Computed values

tantalum vanadium hydride (TaVH₃) (P4/nmm) by DFT-r2SCAN → mass density 10.14 g/cm³, formation energy with respect to competing phases 90 meV per atom, cohesive energy 4.09 eV per atom, DOS at the Fermi level 0.38 per eV per atom
intermetallic YGa₂ (P6/mmm) by DFT-PBEsol → mass density 6.26 g/cm³, DOS at the Fermi level 0.40 per eV per atom
CsHgScTe3 (Cmcm) by DFT-r2SCAN → mass density 5.84 g/cm³, formation energy with respect to competing phases 11 meV per atom, cohesive energy 3.05 eV per atom
ScNiAsH (P4/nmm) by DFT-r2SCAN → mass density 6.13 g/cm³, formation energy with respect to competing phases 29 meV per atom, cohesive energy 4.27 eV per atom, DOS at the Fermi level 0.48 per eV per atom
LaPbOF₃ (R3m) by DFT-r2SCAN → mass density 6.98 g/cm³, formation energy with respect to competing phases 82 meV per atom, cohesive energy 5.38 eV per atom
InAl2P3 (Imm2) by r2SCAN+rVV10 → mass density 3.30 g/cm³, formation energy with respect to competing phases 4 meV per atom, cohesive energy 4.06 eV per atom
strontium tellurite (SrTeO₃) (P1) by DFT-r2SCAN → mass density 5.03 g/cm³, formation energy with respect to competing phases 46 meV per atom, cohesive energy 4.58 eV per atom [experiment: SrTeO3 (phase not stated): density 4.82 g/cm³]
intermetallic Rh₂Pd₂Be₃Al (P4/mmm) by DFT-r2SCAN → mass density 8.52 g/cm³, cohesive energy 5.04 eV per atom, DOS at the Fermi level 0.159 per eV per atom
thallium lanthanum oxide (TlLaO₂) (R3̄m) by r2SCAN+rVV10 → mass density 8.21 g/cm³, formation energy with respect to competing phases 116 meV per atom, cohesive energy 5.55 eV per atom
strontium calcium phosphide (SrCa₈P) (P3̄m1) by DFT-PBEsol → mass density 1.82 g/cm³, DOS at the Fermi level 1.37 per eV per atom
KPbLaSe3 (Cmcm) by DFT-r2SCAN → mass density 5.57 g/cm³, formation energy with respect to competing phases 51 meV per atom, cohesive energy 4.11 eV per atom
LiBS₄ (C2/c) by DFT-r2SCAN → mass density 2.14 g/cm³, formation energy with respect to competing phases 82 meV per atom, cohesive energy 3.81 eV per atom
ScBeSi2 (I4/mmm) by DFT-PBEsol → mass density 3.22 g/cm³, DOS at the Fermi level 0.25 per eV per atom
sodium tin phosphide (NaSnP) (R3m) by DFT-r2SCAN → mass density 3.68 g/cm³, formation energy with respect to competing phases 25 meV per atom
Sb₃AsO₆ (P1̄) by r2SCAN+rVV10 → mass density 5.48 g/cm³, formation energy with respect to competing phases 15 meV per atom, cohesive energy 4.26 eV per atom
ZnTbAsO (P4/nmm) by DFT-r2SCAN → mass density 7.58 g/cm³, formation energy with respect to competing phases -45 meV per atom
Na2(ClO4)Cl (P4/nmm) by DFT-r2SCAN → mass density 2.34 g/cm³, formation energy with respect to competing phases 87 meV per atom, cohesive energy 2.99 eV per atom [experiment: Na2(ClO4)Cl (C2/c): density 2.468 g/cm³]
thallium silver sulfide (TlAg₂S₂) (I4/mmm) by DFT-r2SCAN → mass density 7.11 g/cm³, formation energy with respect to competing phases 111 meV per atom, cohesive energy 2.87 eV per atom, DOS at the Fermi level 0.92 per eV per atom
intermetallic Pt₄Ag₄Cd (I4/mmm) by DFT-r2SCAN → mass density 14.87 g/cm³, formation energy with respect to competing phases 74 meV per atom, cohesive energy 3.99 eV per atom, DOS at the Fermi level 0.38 per eV per atom
Cu3VSe4 (P-43m) by DFT-r2SCAN → mass density 5.32 g/cm³, formation energy with respect to competing phases -126 meV per atom, cohesive energy 3.89 eV per atom
NaCl-type neodymium(III) nitride by DFT-r2SCAN → mass density 7.65 g/cm³, formation energy with respect to competing phases -255 meV per atom [experiment: density 7.69 g/cm³]
titanyl fluoride (TiOF₂) (P4mm) by r2SCAN+rVV10 → mass density 2.99 g/cm³, formation energy with respect to competing phases 89 meV per atom, cohesive energy 5.88 eV per atom [experiment: TiOF2 (cubic, Pm-3m): density 3.09 g/cm³ (X-ray diffraction)]
BaSbSe2I (Cmcm) by DFT-PBE → mass density 5.01 g/cm³, formation energy with respect to competing phases 83 meV per atom, cohesive energy 3.26 eV per atom
PdSi3P4 (I-42m) by r2SCAN+rVV10 → mass density 3.60 g/cm³, formation energy with respect to competing phases 34 meV per atom, cohesive energy 4.38 eV per atom